Calculated properties

- a-InGaZnO4 (low density, 5.24 g/cc), Zn atom (neighbours O at 1.90, 1.95, 2.07 and 2.11 Å; H at 1.77 Å; nearest metal Ga at 2.91 Å; 1.77 Å from the defect) at interstitial H (charge 0; as H on metal; nearest metals Zn at 1.8 Å, In at 2.4 Å, Zn at 2.6 Å, In at 2.7 Å and Zn at 2.8 Å): DFT (r2SCAN) (remark: a learned potential made the glass; the structure isn't a minimum in HSE06; the isotropic part lacks core polarization; this form is never the stable one in HSE06) isotropic part of the ⁶⁷Zn hyperfine interaction -77.6 MHz, zinc-67 principal hyperfine parameter A of smallest magnitude -63.2 MHz, intermediate-magnitude ⁶⁷Zn A-tensor principal component -72.0 MHz, largest-magnitude principal value of the ⁶⁷Zn hyperfine tensor -97.6 MHz
- amorphous Ga-Zn oxide (Ga:Zn = 1:5), Zn atom (neighbours O at 1.93, 2.05, 2.12 and 2.13 Å; H at 1.70 Å; nearest metal Zn at 3.04 Å; 1.7 Å from the defect) at interstitial H (charge 0; as H on metal; nearest metals Zn at 1.7 Å, Zn at 1.7 Å, Ga at 2.9 Å, Zn at 3.0 Å and Zn at 3.1 Å): LAK on r2SCAN geometries (remark: a learned potential made the glass; the structure isn't a minimum in HSE06; the isotropic part lacks core polarization; this form is never the stable one in HSE06) isotropic part of the ⁶⁷Zn hyperfine interaction -33.3 MHz, zinc-67 principal hyperfine parameter A of smallest magnitude -14.3 MHz, intermediate-magnitude ⁶⁷Zn A-tensor principal component -34.2 MHz, largest-magnitude principal value of the ⁶⁷Zn hyperfine tensor -51.5 MHz
- amorphous GaZnO_x (Ga/Zn = 1/1), Zn atom (neighbours O at 1.90, 1.93 and 1.94 Å; nearest metal Ga at 2.82 Å; 2.62 Å from the defect) at an O vacancy (charge +1; the missing O was bonded to 2 Ga and 1 Zn; nearest metals Ga at 1.8 Å, Ga at 1.9 Å, Zn at 2.6 Å, Ga at 3.5 Å and Ga at 3.8 Å): DFT (r2SCAN) (remark: not checked against measurements; a learned potential made the glass; the isotropic part lacks core polarization; this form is never the stable one in HSE06) isotropic part of the ⁶⁷Zn hyperfine interaction -2.9 MHz, zinc-67 principal hyperfine parameter A of smallest magnitude -2.0 MHz, intermediate-magnitude ⁶⁷Zn A-tensor principal component -3.1 MHz, largest-magnitude principal value of the ⁶⁷Zn hyperfine tensor -3.5 MHz